(101̄0)-oriented β-Si₃N₄ covered by NH₂ and NH species at respective areal densities of 4.5 and 4.5 per nm², etch step (*N)Si(OH)3 + H2O(g) + H2O(g) → *NH + H2O(g) + Si(OH)4(g) (H2O breaking the last Si-N back bond, with a second H2O as the proton's relay; once the site has reacted with 2 H2O; the site also has a dative bond to *NH2), in-plane cell area of 1.32 nm² | HSE06-D3(BJ)//r²SCAN+rVV10 with a ωB97M-V cluster correction (remark: not checked against measurements) | combined adsorption energy E_ads of both molecules in the pre-reaction complex (negative if favourable): -1.30 eV | E_rxn (non-interacting products minus non-interacting reactants): -0.14 eV | ΔE_rxn from isolated reactants to adsorbed products (before desorption): -1.69 eV | energy to remove the two co-adsorbed product molecules to the gas phase: 1.55 eV
a-SiO₂ with F at an areal density of 4.1 × 10¹⁴ cm⁻², etch step (*O)2SiF2 + HF(g) + NH3(g) → (*O)SiF3 + *OH + NH3(g) (HF breaking the Si-O back bond, with NH3 as the proton's relay; once the site has reacted with 1 HF), central Si with r(Si–F) = 1.56, 1.57 Å and r(Si–O) = 1.60, 1.60 Å before reaction, scissile bond 1.60 Å, A_cell = 1.45 nm² | HSE06-D3(BJ)//r²SCAN+rVV10 with a ωB97M-V cluster correction (remark: not checked against measurements; one patch of a glass that a learned potential made; one site of one small amorphous model; the surface is metastable, as it has a lower form) | combined adsorption energy E_ads of both molecules in the pre-reaction complex (negative if favourable): -1.06 eV | E_rxn (non-interacting products minus non-interacting reactants): -0.64 eV | ΔE_rxn from isolated reactants to adsorbed products (before desorption): -1.18 eV | energy required to desorb the volatile reaction product: 0.54 eV